formula; symmetry; case; functional; remark; result
Sc2AsSe; P63/mmc; Bi substituting for Sc, 6.25% Bi; LDA; -; N(E) within ~0.4 eV of EF 0.452 states/eV per atom
Sr8Pd5Au; I-4; -; HSE06; -; N(E) within ~0.4 eV of EF 0.418 states/eV per atom
ScHfPd6; P4/mmm; copper substitutional on palladium (next to 8 Pd and 4 Sc), 1/24 substitution; vdW-DF-C09; doubtful; N(E) within ~0.4 eV of EF 0.187 states/eV per atom
AuIn3SnSb; Pmm2; Bi substituting for Sn, 1 in 4; PBEsol; -; N(E) within ~0.4 eV of EF 0.479 states/eV per atom
Pd6InSb; P-6m2; -; PBEsol; -; "N(E) within ~0.4 eV of EF 0.450 states/eV per atom; VRH shear modulus G 47.37 GPa; polycrystalline Young's modulus (Hill) 130.5 GPa; C11 260.6 GPa; C12 138.4 GPa; C13 127.8 GPa"
K2AgCuF6; I4/mmm; neutral potassium-site vacancy, supercell size: 30 atoms; HISS; doubtful: the cells may differ in a second way, such as a distortion that only some of them made, so their differences needn't come from the stated change; N(E) within ~0.4 eV of EF 0.141 states/eV per atom
Pt12Ni3Cu; P4/mmm; Ag substituting for Pt (site 3 of 5), 4.17% Ag; PBEsol; -; "N(E) within ~0.4 eV of EF 1.315 states/eV per atom; degree of spin polarisation around EF -18.82 %; maximum local spin moment 0.599 μB"
LaIrRhSb2; P4/nmm; neutral antimony-site vacancy (5-fold site), supercell size: 30 atoms; SG4; -; N(E) within ~0.4 eV of EF 0.659 states/eV per atom